Simulation summary

Task: estimate the HSE result for the (100) face of AuAsO4 (space group No. 82) (15.1 Å film).
Answer: surface energy 0.35 J/m²

Task: estimate the EAM (force field) result for the (001) face of Ag4Cu3 (space group No. 139) (12.6 Å film).
Answer: surface energy 0.98 J/m²

Q: What does r²SCAN give for the (100) face of LaAu2ZnGa (space group No. 119) (4.3 Å film)?
A: The surface energy is 1.13 J/m².

Q: What does vdW-DF2 give for the (010) face of TaO2 (space group No. 14) (9.6 Å film) (remark: doubtful: it includes the strain energy of another functional's geometry)?
A: The surface energy is 1.37 J/m².

Task: estimate the DFT-LDA result for the (100) surface of Ga3Al2P5 (space group C2) (8.6 Å film) (remark: doubtful: it includes the strain energy of another functional's geometry).
Answer: surface energy 1.49 J/m²

Task: estimate the GGA-PBEsol result for the (100) face of Ti2Zn5Si (space group No. 55) (13.7 Å film).
Answer: surface energy 2.08 J/m²

Q: What does MACE-MPA-0 (machine-learned potential) give for the (110) face of TiPd (space group No. 123) (15.8 Å film)?
A: The surface energy is 1.73 J/m².

Q: What does HSE give for the (100) face of CaPtSiGe2 (space group No. 107) (17.4 Å film) (remark: doubtful: it includes the strain energy of another functional's geometry)?
A: The surface energy is 0.82 J/m².

Q: What does HSE give for the (001) face of Ta6WMo5 (space group No. 71) (13.5 Å film) (remark: doubtful: it includes the strain energy of another functional's geometry)?
A: The surface energy is 2.99 J/m².

Task: estimate the HSE result for the (101) surface of Mg4HfAg5 (space group P4/mmm) (9.4 Å film) (remark: doubtful: it includes the strain energy of another functional's geometry).
Answer: surface energy 1.17 J/m²

Task: estimate the vdW-DF-cx result for the (010) face of In6AsSb5 (space group No. 38) (8.9 Å film) (remark: doubtful: it includes the strain energy of another functional's geometry).
Answer: surface energy 0.59 J/m²

Task: estimate the vdW-DF-cx result for the (100) face of W2Al5 (space group No. 127) (13.7 Å film) (remark: doubtful: it includes the strain energy of another functional's geometry).
Answer: surface energy 2.48 J/m²

Q: What does PET-OMat-S (machine-learned potential) give for the (11-20) face of RuAgCu2 (space group No. 156) (5.3 Å film)?
A: The surface energy is 1.42 J/m².

Task: estimate the r²SCAN+SOC result for the (100) face of Ag7Al (space group No. 139) (4.0 Å film) (remark: doubtful: it includes the strain energy of another functional's geometry).
Answer: surface energy 1.05 J/m²

Q: What does r²SCAN give for the (10-11) face of Mn3Ga4 (space group No. 166) (10.6 Å film)?
A: The surface energy is 1.16 J/m².

Q: What does HISS give for the (110) face of Y2InN (space group No. 63) (10.3 Å film) (remark: doubtful: it includes the strain energy of another functional's geometry)?
A: The surface energy is 1.32 J/m².

Q: What does r²SCAN give for the (11-20) face of CrTiSiN (space group No. 160) (8.7 Å film)?
A: The surface energy is 1.68 J/m².

Q: What does MS-PBEl give for the (101) face of Y5PtAu4 (space group No. 123) (10.4 Å film) (remark: doubtful: it includes the strain energy of another functional's geometry)?
A: The surface energy is 1.31 J/m².

Q: What does DFT-LDA give for the (110) face of MgSc5Ni4 (space group No. 123) (8.9 Å film) (remark: doubtful: it includes the strain energy of another functional's geometry)?
A: The surface energy is 1.43 J/m².

Task: estimate the MACE-MPA-0 (machine-learned potential) result for the (110) face of TaRh4Al5 (space group No. 123) (4.2 Å film).
Answer: surface energy 1.90 J/m²

Task: estimate the PET-MAD-S 1.6 (machine-learned potential) result for the (100) surface of RbKMgH4 (space group I4mm) (8.1 Å film).
Answer: surface energy 0.40 J/m²

Task: estimate the HSE result for the (11-20) surface of W2TiSiC4 (space group P3m1) (8.0 Å film) (remark: doubtful: it includes the strain energy of another functional's geometry).
Answer: surface energy 1.89 J/m²

Task: estimate the PET-MAD-S 1.6 (machine-learned potential) result for the (001) face of ordered Cd0.5Hg0.5Te (space group No. 62) (6.0 Å film).
Answer: surface energy 0.31 J/m²

Task: estimate the BEEF-vdW result for the (100) face of PdAu3In2 (space group No. 12) (17.8 Å film) (remark: doubtful: it includes the strain energy of another functional's geometry).
Answer: surface energy 0.74 J/m²